First-principles data

At the r2SCAN+SOC level, Ti<sub>3</sub>Au<sub>3</sub>Zn<sub>3</sub>Al<sub>2</sub>Ga [P-1] (remark: doubtful: it includes the strain energy of another functional's geometry) shows a formation energy of -0.4 eV per atom.
According to PET-MAD-S 1.6 (machine-learned potential), Nb<sub>3</sub>W<sub>2</sub> [I4/mmm] has a formation energy of 0.0 eV per atom.
At the OFR2 level, BaLaMn<sub>2</sub>S<sub>5</sub> [P4/mmm] (remark: doubtful: it includes the strain energy of another functional's geometry) shows a formation energy of -1.6 eV per atom.
According to r2SCAN+rVV10, CdFeC2O6 [R-3] (spins ferromagnetic) has a formation energy of -1.5 eV per atom.
At the DFT (r2SCAN) level, Ga<sub>7</sub>PAs<sub>4</sub>Sb<sub>2</sub> [R3m] shows a formation energy of -0.4 eV per atom.
According to AM05, LaLuSbBi [R3m] (remark: doubtful: it includes the strain energy of another functional's geometry) has a formation energy of -1.0 eV per atom.
According to PET-MAD-S 1.6 (machine-learned potential), V<sub>3</sub>Si<sub>5</sub>Ge [C2] has a formation energy of -0.4 eV per atom.
At the MACE-MPA-0 (machine-learned potential) level, LiHfCoGe [F-43m] shows a formation energy of -0.5 eV per atom.